DFT results

CrB-type ZrAl / r2SCAN / square root of the Fermi-surface average of v_F²: 5.12 10⁵ m/s
LuThSe4 in P4mm / r2SCAN / square root of the Fermi-surface average of v_F²: 6.83 10⁵ m/s / difference between the maximum and minimum plasma frequencies (r2SCAN): 4.29 eV
IrPt$_{4}$Al$_{2}$Si in Pbam, orthorhombic / r2SCAN / square root of the Fermi-surface average of v_F²: 4.52 10⁵ m/s
Ni3P in I-4 / r2SCAN / square root of the Fermi-surface average of v_F²: 2.28 10⁵ m/s
D0a NbNi$_{3}$ / r2SCAN / square root of the Fermi-surface average of v_F²: 2.93 10⁵ m/s / plasma energy ratio max(ħω_p)/min(ħω_p): 1.41
WMnP$_{2}$ in P$\bar{3}$m1, trigonal / r2SCAN / square root of the Fermi-surface average of v_F²: 4.32 10⁵ m/s
CaIrGe2 in Immm / r2SCAN / square root of the Fermi-surface average of v_F²: 3.90 10⁵ m/s / plasma energy ratio max(ħω_p)/min(ħω_p): 2.70
SnSiP in P-3m1 / r2SCAN / square root of the Fermi-surface average of v_F²: 7.45 10⁵ m/s / difference between the maximum and minimum plasma frequencies (r2SCAN): 4.43 eV